## bimolecular abstraction CuCl + SiH3 → Cu + SiH3Cl in the gas phase
ωB97M-V//ωB97X-D3(BJ) results
remark: this method missed its lab check on activation energies
doublet TS enthalpy relative to isolated reactants (T = 298 K): -64.7 kJ mol⁻¹

## the gas-phase reaction Si(nPr)(OMe)3 → SiH(OMe)3 + propene
PBE0-D3(BJ) results
remark: not checked against measurements
ΔH^‡(298 K), single step: 312.8 kJ mol⁻¹
STS − S_reactants at 298 K and 1 bar, single step: -27 J/(mol K)

## gas-phase reaction WEt5 → WHEt4 + C2H4
r²SCAN-D4//PBE0-D3(BJ) results
remark: not checked against measurements; the saddle lies below the separated products
ΔH^‡(298 K), single step: 87.5 kJ mol⁻¹

## gas-phase reaction CoCp2 + NH3 → CoCp(NH2) + CpH
PBE0-D3(BJ) results
remark: not checked against measurements; a ground state's spin is unsure; the products need a change of spin; the barrier from the reactants' complex may be much higher
Δ‡H (one step, 298 K, from separated reactants): 125.0 kJ mol⁻¹
entropic term ΔS‡ of the one-step barrier at 298 K and 1 bar, measured from separated reactants: -145 J/(mol K)

## gas-phase reaction SiF3(NiPr2) → SiHF3 + iPrN=CMe2
PBE0-D3(BJ) results
remark: not checked against measurements
ΔH^‡(298 K), single step: 266.0 kJ mol⁻¹
STS − S_reactants at 298 K and 1 bar, single step: -11 J/(mol K)

## gas-phase reaction Hf(OEt)4 + HF → HfF(OEt)3 + EtOH
r²SCAN-D4//PBE0-D3(BJ) results
remark: not checked against measurements; the saddle lies below the separated products; the reactants first form a complex; the barrier from the reactants' complex may be much higher
Δ‡H (one step, 298 K, from separated reactants): -53.3 kJ mol⁻¹

## the gas-phase protolysis SiHCl3 + HCl → SiCl4 + H2
CCSD(T)//ωB97X-D3(BJ) results
remark: the same calculation in ωB97M-V missed its lab check on activation energies
activation enthalpy at 298 K relative to the separated reactants on the singlet surface: 187.4 kJ mol⁻¹

## gas-phase reaction TaO(OiPr)3 → Ta(O)H(OiPr)2 + Me2CO
ωB97M-V//PBE0-D3(BJ) results
remark: not checked against measurements; the saddle lies below the separated products
ΔH^‡(298 K), single step: 179.8 kJ mol⁻¹
Gibbs free energy of activation at 298 K and 1 bar (one step): 177 kJ mol⁻¹
Gibbs free energy of activation at 500 K and 1 bar (one step): 173 kJ mol⁻¹
Gibbs free energy of activation at 700 K and 1 bar (one step): 170 kJ mol⁻¹

## gas-phase reaction TaCl4(O2CH) → TaHCl4 + CO2
CCSD(T)//PBE0-D3(BJ) results
remark: not checked against measurements
ΔH^‡(298 K), single step: 151.7 kJ mol⁻¹

## gas-phase reaction Si(NEt2)4 + HF → SiF(NEt2)3 + HNEt2
r²SCAN-D4//PBE0-D3(BJ) results
remark: not checked against measurements; the barrier from the reactants' complex may be much higher
Δ‡H (one step, 298 K, from separated reactants): 34.8 kJ mol⁻¹

## the gas-phase reaction ScCp3 + NH3 → ScCp2(NH2) + CpH
CCSD(T)//PBE0-D3(BJ) results
remark: not checked against measurements; the barrier from the reactants' complex may be much higher
Δ‡H (one step, 298 K, from separated reactants): 27.2 kJ mol⁻¹

## reaction of Ga(CH3)3 with CH3OH to form Ga(CH3O)(CH3)2 and CH4 in the gas phase
ωB97M-V//ωB97X-D3(BJ) results
remark: this method missed its lab check on activation energies
activation enthalpy at 298 K relative to the separated reactants on the singlet surface: 31.8 kJ mol⁻¹

## gas-phase reaction SnBr4 + H2O → SnBr3(OH) + HBr
PBE0-D3(BJ) results
remark: not checked against measurements; the saddle lies below the separated products; the barrier from the reactants' complex may be much higher
Δ‡H (one step, 298 K, from separated reactants): 72.3 kJ mol⁻¹
entropic term ΔS‡ of the one-step barrier at 298 K and 1 bar, measured from separated reactants: -128 J/(mol K)

## the gas-phase reaction Al(CH3CH(CH2)CH3)2(MeCp) → AlH(CH3CH(CH2)CH3)(MeCp) + CH3C(CH2)CH3
r²SCAN-D4//PBE0-D3(BJ) results
remark: the same calculation in ωB97M-V missed its lab check on main-group barriers
ΔH‡_298 (single step): 117.2 kJ mol⁻¹

## gas-phase reaction SiH3(nPr) → SiH4 + propene
PBE0-D3(BJ) results
remark: not checked against measurements
ΔH^‡(298 K), single step: 300.1 kJ mol⁻¹
STS − S_reactants at 298 K and 1 bar, single step: -11 J/(mol K)

## gas-phase reaction Sc(vinyl)3 → ScH(vinyl)2 + C2H2
ωB97M(2)//PBE0-D3(BJ) results
remark: not checked against measurements; the saddle lies below the separated products
ΔH^‡(298 K), single step: 148.3 kJ mol⁻¹